{"formula": "InAuTe4", "sg": "#12", "case": "-1.5% biaxial strain in the (001) plane", "xc": "DFT-PBEsol", "cell volume per atom [Å3/atom]": 27.0}
{"formula": "beta-TeO3", "case": "+3% uniaxial strain along [0001]", "xc": "DFT-r2SCAN", "calculated lowest direct bandgap [eV]": 1.723}
{"formula": "SnMg2S3O", "sg": "#8", "xc": "DFT-HSE06", "remark": "without LO-TO splitting", "highest-frequency Γ mode without LO–TO splitting [cm^-1]": 573}
{"formula": "Al3InN2As2", "sg": "#156", "case": "at 5 GPa", "xc": "DFT-PBEsol", "remark": "without LO-TO splitting", "highest-frequency Γ mode without LO–TO splitting [cm^-1]": 698}
{"formula": "Al2LaScSi2", "sg": "#164", "xc": "WC", "cell volume per atom [Å3/atom]": 19.9}
{"formula": "BeAg2I3Br", "sg": "Cm", "xc": "DFT-HSE06", "calculated lowest direct bandgap [eV]": 3.647}
{"formula": "Sn2CdZnSc2", "sg": "#38", "xc": "DFT-PBEsol", "cell volume per atom [Å3/atom]": 20.6}
{"formula": "HfSnSi2O8", "sg": "#10", "xc": "DFT-PBEsol", "εs": 16.8}
{"formula": "Ni2CaSiAs", "sg": "#107", "xc": "TM", "cell volume per atom [Å3/atom]": 15.3}
{"formula": "PtSi2", "sg": "#58", "xc": "optB88-vdW", "enthalpy of formation [eV atom⁻¹]": -0.34}
{"formula": "Hf3MgN4", "sg": "#221", "xc": "DFT-r2SCAN", "lowest ω_opt(Γ) (< 0 if imaginary) [cm^-1]": 140.2}
{"formula": "In2Ga3N4Sb", "sg": "R3m", "xc": "DFT (LDA)", "cell volume per atom [Å3/atom]": 15.8}